- surface reaction Al(CH₃)₂(ads) + WF₆(ads) → Al(CH₃)₂F(ads) + WF₅(ads) on W(110): harmonic transition-state theory on r2SCAN+rVV10//rev-vdW-DF2 (remark: the same calculation in rev-vdW-DF2 missed its lab check on barriers; an adsorbed state has a lower form, perhaps behind a barrier; only an estimate, as no saddle converged) log10 of the forward rate constant in s⁻¹ (200 °C, per site at unit coverages) 12.0, log10 of the forward rate constant in s⁻¹ (300 °C, per site at unit coverages) 11.8, log10 of the forward rate constant in s⁻¹ (400 °C, per site at unit coverages) 11.7
- amorphous In-Ga-Zn oxide (In:Ga:Zn = 3:2:1), In atom (bonded to 5 O; 3.69 Å from the defect) at interstitial H (charge -1; as H on metal; nearest metals Ga at 1.6 Å, In at 2.5 Å, In at 2.7 Å, Ga at 3.2 Å and Ga at 3.3 Å): r²SCAN (remark: such values missed their lab check, which had only other elements; a learned potential made the glass; usually not the lowest form at this charge; includes a lasting rearrangement of the glass) quadrupole coupling C_Q of ¹¹⁵In 77 MHz, field-gradient asymmetry η 0.41
- gas-phase dissociation GaMe2(vinyl) → GaMe2 + C2H3: CCSD(T)//ωB97X-D3(BJ) (remark: not checked against measurements) bond dissociation energy at 0 K 3.68 eV
- clean surface of InGaZnO₄ in the amorphous phase, I atom (bonded to 3 Zn of the surface) of reacted SiH2I2 (split into H2ISi (on O) and I (on Zn)), adsorbed at a surface density of 0.86 × 10¹⁴ per cm²: PBEsol ΔSCF on r2SCAN+rVV10 geometries (remark: its lab check passed, but had no case like this; one small patch, and a learned potential made the glass; other products may be lower) core-level I 3d5/2 binding energy (from the vacuum level of the adsorbate-free surface, calibrated to one measured line) 626.48 eV
- GaN (gallium nitride) (space group P6₃mc, hexagonal), B4 structure, stretched in the [0001] direction, other stresses relaxed to a constant 2 GPa hydrostatic tension, stress and strain as increments from the hydrostatic state: GGA-PBEsol true tensile stress (at 1% tensile strain) 3.34 GPa, true tensile stress (at 2.5% tensile strain) 8.33 GPa, true tensile stress (at 5% tensile strain) 16.2 GPa, true tensile stress (at 7.5% tensile strain) 23.0 GPa, true tensile stress (at 10% tensile strain) 28.2 GPa, true tensile stress (at 12.5% tensile strain) 30.9 GPa
- C₆H₆ on Al-terminated Al₃Ti(110): optB88-vdW//rev-vdW-DF2 (remark: the same calculation in rev-vdW-DF2 missed its lab check) adsorption energy (negative if bound) -0.59 eV, formation energy (against CH4(g) and H2(g)) 5.69 eV
- Ru(0001) with one hcp-bound O atom per four top-layer Ru atoms (2×2 periodicity), Cl atom (bonded to 3 Ru of the surface; one of 2 alike) of reacted Si(nPr)Cl3 (split into C3H7ClSi (on O and Ru) and 2 × Cl (on Ru)), adsorbed at a surface density of 0.99 × 10¹⁴ per cm²: PBEsol ΔSCF on r2SCAN+rVV10 geometries (remark: not checked against measurements; other products may be lower) core-level Cl 2p3/2 binding-energy shift (relative to Cl bonded to Si in gaseous Si(nPr)Cl3, after adding the adsorbate-free surface's work function) -2.20 eV
- free-standing ZrO₂ slab (parent phase: non-polar orthorhombic Pbcn, orientation: (101), cation layers: 12), indexed with a = 5.0 Å, b = 5.6 Å, c = 5.2 Å, no adsorbates: LDA on r2SCAN+rVV10 geometries (remark: not checked against measurements; the Pbcn crystal isn't quite a minimum; the film left that phase as it relaxed, and what it became depends on the search) excess energy per surface area (mean of both faces, relative to the crystal) 1.097 J/m², energy relative to the bulk monoclinic (P21/c) phase 429.6 meV per cation, magnitude of the difference between its faces' vacuum levels 0.00 eV